[MACE-MPA-0 (machine-learned potential)] (101̄0)-oriented Zr₂Ta₃Ir surface (space group P6₃/mmc), film thickness 9.5 Å: surface energy σ = 1.92 J/m^2
[r2SCAN+rVV10] (101̄0)-oriented Rb₂LiRhBr₆ surface (space group P3̄m1), film thickness 18.9 Å: surface energy σ = 0.20 J/m^2
[HSE06 hybrid DFT] Hg2NbF6 (space group P-31m), (10-10) surface, 17.3 Å film (remark: doubtful: it includes the strain energy of another functional's geometry): surface energy σ = 0.09 J/m^2
[DFT-LDA] Hf2PSe (space group R3m), (11-20) surface, 7.2 Å film (remark: doubtful: it includes the strain energy of another functional's geometry): surface energy σ = 1.56 J/m^2
[GGA-PBEsol] YGa3 (space group R-3m), (10-11) surface, 10.4 Å film: surface energy σ = 1.07 J/m^2
[HISS] MgCd2ZnS4 (space group R3m), (11-20) surface, 10.0 Å film (remark: doubtful: it includes the strain energy of another functional's geometry): surface energy σ = 0.48 J/m^2
[mBEEF] (0001)-oriented MoIr₃ surface (space group P6₃/mmc), film thickness 8.7 Å (remark: doubtful: it includes the strain energy of another functional's geometry): surface energy σ = 2.80 J/m^2
[HSE06 hybrid DFT] (1 0 0)-oriented CoNi₃Al₃ surface (space group Imm2), film thickness 6.6 Å (remark: doubtful: it includes the strain energy of another functional's geometry): surface energy σ = 1.83 J/m^2